Computed values

Compound	Symmetry	Theory	Result
MoV3O6	R3	r2SCAN+U	phonon entropy at 50 K 5 J/(mol K)
NiP2O7	P2_1	r2SCAN+U	phonon entropy at 50 K 6 J/(mol K)
Pd2CeGe2	I4/mmm	DFT (r2SCAN)	phonon entropy at 50 K 30.0 J/(mol K); phonon entropy at 100 K 81.5 J/(mol K); phonon entropy at 200 K 155.0 J/(mol K); phonon entropy at 298 K 202.0 J/(mol K); phonon entropy at 600 K 287.5 J/(mol K); phonon entropy at 1000 K 351.0 J/(mol K)
VSnO4	I4_1md	r2SCAN+U	phonon entropy at 50 K 4.2 J/(mol K)
FeN	F-43m	DFT (r2SCAN)	phonon entropy at 50 K 1.8 J/(mol K)